With r²SCAN, we obtain for CdCr2GeO6 (R3) (on the lattice of CdCr2SnO6) a mean electron effective mass of 1.45 electron masses.
With r²SCAN, we obtain for La2PAs (P4/mmm) (remark: doubtful: the gap is so narrow that the bands may be crossed or inverted) a theoretical band gap of 0.08 eV.
With SevenNet-0 (machine-learned potential), we obtain for Sc5BSn3 (P63/mcm) (remark: without LO-TO splitting) a highest zone-center phonon frequency of 401 cm⁻¹.
Calculations on CaB2Se4 (Cccm) (on the lattice of CaB2S4) with DFT-LDA yield a theoretical band gap of 1.11 eV.
Calculations on RbKZnSe (F-43m) (on the lattice of RbKZnTe) with AM05+U yield a Poisson's ratio (Hill average) of 0.304, a longitudinal speed of sound in a polycrystal of 2.056 km/s, a transverse speed of sound in a polycrystal of 1.091 km/s and an elastic Debye temperature of 108.7 K.
With r²SCAN, we obtain for Nb3Co8Pt (P3m1) (at 6 GPa) a change in volume of -2.698 %.
With GGA-PBEsol, we obtain for TiP-type HfAs (P63/mmc) a density of states within about 0.2 eV of the Fermi level of 0.271 states/eV per atom.
Calculations on stannite Cu2HgSnSe4 with r²SCAN yield a lattice constant a of 5.868 Å, a lattice constant c of 11.48 Å, a density of 6.402 g/cm³, a mean distance to the nearest neighbour of 2.474 Å, a shortest distance from Cu to its first shell of neighbours of 2.419 Å and a longest distance from Cu to its first shell of neighbours of 2.419 Å. Experiment gives it a = 5.814 Å (tetragonal) and a density of 6.531 g/cm³ (stannite, 300 K, X-ray).
With rSCAN, we obtain for SrRhHgGa2 (P4/mmm) (on the lattice of SrCoHgGa2) a theoretical band gap of 0.00 eV.
With MACE-MPA-0 (machine-learned potential), we obtain for SnPbSSe (P2/m) (remark: without LO-TO splitting) a highest zone-center phonon frequency of 196 cm⁻¹.
Calculations on RbKC2O2 (Cmcm) (-1.5% uniaxial strain along [010]) with mBJ yield a theoretical band gap of 4.61 eV.
With r²SCAN, we obtain for a freestanding sheet of ordered Hf0.8Zr0.2Se2 (+3% biaxial strain in its plane) (remark: doubtful) a mean electron effective mass of 0.46 electron masses.
Calculations on CsNaMgPb (Ama2) with HSE (remark: doubtful: the average over energy may be far from the value at the Fermi level itself, and can even change the other way) yield a density of states within about 0.2 eV of the Fermi level of 0.202 states/eV per atom.
Calculations on C15 NbCr2 (Fd-3m) (+2% uniaxial strain along [110]) with DFT-LDA yield a density of states within about 0.2 eV of the Fermi level of 1.216 states/eV per atom.
Calculations on Co7Pt (Fm-3m) with EAM (force field) yield a volume of 11.5 Å³ per atom.
With SOGGA11, we obtain for Mg3P2 (C2/m) a mean electron effective mass of 0.42 electron masses.